With PBEsol, we obtain for Co<sub>2</sub>NiGa<sub>3</sub> in P-3m1 a volume of 11.6 Å³/atom.
Calculations on the (100) surface of Mg<sub>5</sub>In<sub>2</sub>Ga in I4/mmm (6.7 Å thick film) with r2SCAN yield a surface energy of 0.67 J/m2.
With PBEsol, we obtain for the point defect Sb<sub>Si</sub> in Y<sub>3</sub>Ag<sub>3</sub>Si<sub>2</sub>Ge in P31m (1/6 substitution) a density of states within about 0.4 eV of the Fermi level of 0.227 states/eV per atom.
Calculations on Zn2ZrSn3O10 in Cm with HSE06 yield a computed band gap of 3.51 eV.
Calculations on a neutral H vacancy in gamma-VH2 in Fm-3m (24-atom cell, V-rich) with HSE06 (remark: doubtful: it includes the strain energy of another functional's geometry) yield a defect formation energy of 0.08 eV.
With r2SCAN+rVV10, we obtain for Pb<sub>7</sub>S<sub>2</sub>Se<sub>2</sub>Te<sub>3</sub> in P-1 a hole mass (harmonic mean over directions) of 0.123 m_e.
Calculations on the point defect Vac<sub>Al</sub><sup>0</sup> in Zr<sub>6</sub>FeAl<sub>2</sub> in P-62m (cell size N<sub>atoms</sub> = 27) with revTPSS yield a density of states within about 0.4 eV of the Fermi level of 1.163 states/eV per atom.
With r2SCAN, we obtain for the point defect Bi<sub>W</sub> in Nb<sub>4</sub>WC<sub>2</sub>N<sub>3</sub> in P-6m2 (1/4 substitution) a substitution energy of 6.54 eV.
With r2SCAN, we obtain for the point defect F<sub>N</sub> in cubic indium nitride (1/16 substitution) a lattice constant a of 5.034 Å, a mean distance from the doped site to its 4 nearest neighbours of 2.361 Å and a change in volume per atom of 2.089 %.
Calculations on the (001) surface of In<sub>2</sub>Al in C2/c (8.9 Å thick film) with r2SCAN yield a surface energy of 0.48 J/m2.
With HSE06+D3(BJ), we obtain for a neutral Se-on-S antisite (next to 3 Ga) in In2Ga2SSe3 in Pm (32-atom cell) a computed widest gap near the Fermi level of 1.504 eV and a computed gap between filled and empty levels of 1.504 eV.
With HSE06, we obtain for a neutral Ga vacancy in Sc4AuZnGa2 in R-3m (32-atom cell, from the pure elements) (remark: doubtful: it includes the strain energy of another functional's geometry) a defect formation energy of 2.01 eV.
Calculations on the (100) surface of Pt<sub>8</sub>Ag in I4/mmm (15.1 Å thick film) with r2SCAN yield a work function of 5.54 eV.
Calculations on MgIrAgIn in F-43m with r2SCAN yield a lattice constant a of 6.485 Å.
Calculations on the point defect Cs<sub>i</sub><sup>0</sup> in CsMg<sub>4</sub>As<sub>3</sub> in P4/mmm (32-atom cell, μ<sub>i</sub> = μ<sub>i</sub>(pure element)) with WC (remark: doubtful: it includes the strain energy of another functional's geometry) yield a defect formation energy of 1.97 eV.
With GW (G0W0 from r2SCAN), we obtain for the point defect S<sub>Se</sub><sup>0</sup> (site 3 of 4) in Ge<sub>8</sub>S<sub>3</sub>Se<sub>5</sub> in P1 (cell size N<sub>atoms</sub> = 32) a computed widest gap near the Fermi level of 1.542 eV and a computed gap between filled and empty levels of 1.542 eV.
With LDA, we obtain for a (10-10) film of Ti6Bi2P (about 12 Å thick (on the ordered crystal's own axes), with Sc for the outermost Ti) a density of states within about 0.2 eV of the Fermi level of 1.001 states/eV per atom and a largest spin moment on one atom of 0.001 μB.
With r2SCAN, we obtain for TiFePt14 in P4/mmm a density of states within about 0.4 eV of the Fermi level of 0.941 states/eV per atom, a spin polarisation near the Fermi level of -2.55 % and a largest spin moment on one atom of 3.577 μB.
With HSE06, we obtain for the (100) surface of PtB (platinum monoboride) in I4/mmm (9.5 Å thick film) a computed band gap of 0.00 eV.
With HISS, we obtain for the point defect I<sub>Cl</sub> in a sheet of OsO<sub>2</sub>Cl<sub>2</sub> (1/8 substitution) (remark: doubtful: this k-mesh is coarse for a metal) a work function of 7.93 eV.
With optB88-vdW, we obtain for Ge substituting for In in YSc2InN4 in Pmmm (1 in 4) a substitution energy of 0.92 eV.
With PET-OMat-S (machine-learned potential), we obtain for Ta<sub>2</sub>WCu in P4/mmm a shear modulus (Hill average) of 77.96 GPa, a Young's modulus (Hill average) of 207.0 GPa, an elastic constant C11 of 300.8 GPa, an elastic constant C12 of 174.4 GPa, an elastic constant C13 of 145.2 GPa and an elastic constant C33 of 277.8 GPa.
With PBEsol, we obtain for MgTi<sub>2</sub>Ga<sub>2</sub> in P4/mbm a volume of 16.5 Å³/atom.
With r2SCAN, we obtain for the (101) surface of Sc<sub>5</sub>Ru<sub>4</sub>In in P4/mmm (9.4 Å thick film) a work function of 3.59 eV.